crystal & case & theory & remark & result \\
\hline
clean (110)-oriented NiAl surface & surface Al atom (bonded to 6 Ni and 2 Al, and to F of the adsorbate; 0.2 Å above the adsorbate-free surface's top heavy atom; one of 2 alike) beside intact adsorbed TiF4, adsorbate coverage of 1.08 per nm² & r2SCAN on r2SCAN+rVV10 geometries & - & initial-state Bader charge of Al (no core hole) 1.81 e; net Bader charge of the core-ionized aluminum atom, core-hole charge included 0.46 e; spread of the Al 2p3/2 initial-state shifts across like atoms (highest minus lowest) 0.13 eV \\
bare TiN(100) & Cl atom (bonded to Al, and to Ti of the surface; one of 3 alike) of intact adsorbed AlCl3, coverage 0.86 per nm² & r2SCAN ΔSCF on r2SCAN+rVV10 geometries & not checked against measurements & Cl 2p3/2 core-level shift (CLS) from Cl bound to Al in gas-phase AlCl$_3$ after conversion to the vacuum scale by adding the adsorbate-free surface's work function -3.32 eV; Cl 2p3/2 CLS in the initial-state approximation, relative to Cl bonded to Al in gas-phase AlCl$_3$, after addition of the adsorbate-free slab's work function -1.13 eV; Cl 2p3/2 core-level shift minus its initial-state part, both relative to Cl bonded to Al in gas-phase AlCl$_3$ and with the adsorbate-free surface work function added -2.19 eV \\